- Ti2SiN in R-3m: PET-OMAD-S (machine-learned potential) volume 12.1 Å³/atom
- silver thiophosphate in Pmn21: PBEsol (remark: doubtful) mean electronic relative permittivity 7.869, long-wavelength refractive index (mean over directions) 2.805
- β-diniobium carbide: LDA energy of formation -0.57 eV/atom; vs expt.: Nb2C (Co2N type): formation enthalpy = -44.5 kcal/mol, or -0.643 eV/atom (298 K)
- CuInSn in R-3m: vdW-DF3-opt1 density of states within about 0.2 eV of the Fermi level 0.390 states/eV per atom
- Sr2Ni2In5Sn in C2: MACE-MPA-0 (machine-learned potential) shear modulus (Hill average) 19.59 GPa, Young's modulus (Hill average) 51.69 GPa, highest zone-centre vibration of the computed cell 205.5 cm⁻¹, energy of mixing from SrNiSn3 and SrNiIn3 in the I4mm structure -8.086 meV/atom, Poisson's ratio (Hill average) 0.320, longitudinal speed of sound in a polycrystal 3.371 km/s
- Y4AuZn2Al in R-3m: PET-OMat-S (machine-learned potential) lowest optical phonon at the zone centre (negative if imaginary) 55.53 cm⁻¹
- ZnPt2In in Pmm2, +1% biaxial strain in the (010) plane: HSE06 volume 16.3 Å³/atom
- Zr2InS in R3m: BLYP energy of formation -0.82 eV/atom